First-principles data

compound & case & theory & remark & vacuum-level shift upon adsorption (vs. the adsorbate-free surface) [eV] \\
\hline
Si0.5Ge0.5(100)-(2×1), with one Cl on each dimer atom & reacted GaMe3 (split into C2H6ClGa (with Cl from the slab, on Cl) and CH3 (on Ge)), coverage 0.82 per nm² & r2SCAN on r2SCAN+rVV10 geometries & one random arrangement of the alloy; other products may be lower & -0.70 \\